Simulation summary

r2SCAN predicts that V at the Σ5 (210)[001] symmetric tilt grain boundary in bcc Mo (substituting for Mo 2.4 Å from the boundary plane, one solute atom per 0.89 nm²) (remark: this method missed its lab check) has an E_seg relative to a substitutional site in bulk Mo (negative if bound) of 0.01 eV.